formula	symmetry	theory	result
orthorhombic MgZr$_2$Ir$_2$	Immm	r²SCAN	EFG tensor eigenvalue V$_{zz}$ for Mg 3.67 ×10²¹ V/m²; magnesium electric field gradient (EFG) asymmetry parameter 0.64; Mg quadrupolar coupling magnitude 17.6 MHz; highest zero-field quadrupole resonance frequency of the Mg nuclei 4.95 MHz; EFG tensor eigenvalue V$_{zz}$ for Zr -2.33 ×10²¹ V/m²; zirconium electric field gradient (EFG) asymmetry parameter 0.84
monoclinic V(PO$_4$)(OH)	C2/c	r2SCAN+U	net spin moment 0.12 μB per atom